Calculated properties

ZnAs [Pbca] by HSE12s → theoretical minimum direct energy gap 1.489 eV
ScCuSnS3 [P21/m] by SevenNet-l3i5 (machine-learned potential) (remark: without LO-TO splitting) → highest Γ-point phonon frequency 285 cm^-1
Ga4Bi3As [R3m] by rev-vdW-DF2 → electronic density of states near the Fermi level (within about 0.2 eV) 0.110 states/eV per atom
TiZnBi [I4/mmm], +1.8% shear strain between [110] and [001] by r2SCAN meta-GGA → theoretical band-gap energy 0.00 eV
K3H2F [P-3m1] by r2SCAN meta-GGA → me* 0.57 m_0
CsRb2KH4 [P4/mmm] by PET-OMAD-S (machine-learned potential) → isotropic shear modulus μ (Hill approximation) 8.58 GPa, VRH-averaged elastic modulus E 20.92 GPa, highest Γ-point phonon frequency of the simulation cell 697.1 cm^-1, ν_VRH 0.219, longitudinal sound velocity vl (polycrystalline) 2.961 km s⁻¹, aggregate shear-wave velocity VS 1.776 km s⁻¹
GaAlB2N4 [Pm], -3% biaxial strain in the (010) plane by r2SCAN meta-GGA → distance from N to its farthest first-shell neighbor 1.684 Å, perpendicular strain ε⊥ along the (010) normal 1.709 %
TlZnInI2Br4 [C2] by PET-OMAD-S+D3(BJ) (machine-learned potential) → isotropic shear modulus μ (Hill approximation) 6.97 GPa, VRH-averaged elastic modulus E 18.99 GPa, ν_VRH 0.362, longitudinal sound velocity vl (polycrystalline) 2.417 km s⁻¹, aggregate shear-wave velocity VS 1.123 km s⁻¹, Debye temperature from elastic wave velocities 118.6 K
B2Al2P3As [P3m1] by PET-OMat-S (machine-learned potential) (remark: without LO-TO splitting) → highest Γ-point phonon frequency 685 cm^-1
CrMn2Ru [Fm-3m] by DFT-LDA (remark: doubtful) → theoretical band-gap energy 0.00 eV
SrPbLaTaO6 [Cm] by HSE06 hybrid DFT (remark: without LO-TO splitting) → highest Γ-point phonon frequency 782 cm^-1
Pt2CuAu [I4/mmm], on the lattice of Pt2CuZn by GGA-PBEsol → theoretical band-gap energy 0.00 eV